Simulation summary

SrMnNiGe2 [F222], chemically ordered, I-4m2 | DFT-PBEsol | magnetic moment: 0.55 μB/atom
CdHg3MgTe5 [R3m] | DFT-HSE06 | calculated energy gap: 0.53 eV
YCoZn4 [F-43m], at a pressure of 10 GPa | PBE0 | calculated energy gap: 0.72 eV
Rb2GeBr4 [I4/mmm] | DFT-PBEsol | Debye temperature from elastic constants: 147.4 K
HfTiZr4In4 [P4/m] | DFT-r2SCAN | ΔH_f: -0.25 eV per atom
AlPS2Se2 [P1] | DFT-HSE06 | lattice parameter a: 5.810 Å | length of lattice vector b: 5.822 Å | unit-cell parameter c: 5.957 Å | ρ: 3.082 g/cm³ | average distance from each atom to its closest neighbor: 2.143 Å
tetragonal CsO2 [I4/mmm] | DFT-PBEsol | softest optical mode frequency at q = 0 (negative if unstable): 129.9 cm-1
ScMnGe [P4/nmm] | SevenNet-l3i5 (machine-learned potential) (remark: without LO-TO splitting) | maximum zone-center phonon frequency (no LO-TO splitting): 243 cm-1
Sn2Pt3S5Se5 [P3m1] | DFT (LDA) (remark: doubtful: it includes the strain energy of another functional's geometry) | ΔH_f: -0.43 eV per atom
CaZrSeO6 [P312], (11-20) plane strained biaxially by +0.8% | DFT-HSE06 | calculated energy gap: 3.92 eV
La7YO12 [Pm], at a pressure of 3 GPa | TPSS | calculated smallest direct gap: 2.736 eV
Hf11Ru [Immm], (010) plane strained biaxially by -2.4% | DFT-r2SCAN | longest Ru–neighbour distance in the first coordination sphere: 2.867 Å | lattice strain Δd/d_0 of the (010) planes: 3.501 %
CuPdN2 [I-42d] | DFT-PBEsol | N(E) within ~0.2 eV of E_F: 0.672 states/eV per atom
Mn3Co3Ni2 [Immm], +1% biaxial strain in the (100) plane | PET-OMat-S (machine-learned potential) | E_strained − E_unstrained: 0.982 meV per atom | mean in-plane stress (negative in compression): 1.395 GPa
Ti3Fe2Pd [P4/mmm] | MACE-MPA-0 (machine-learned potential) | softest optical mode frequency at q = 0 (negative if unstable): 76.48 cm-1
Pt7Co4 [P-1] | DFT-r2SCAN | magnetic moment: 0.97 μB/atom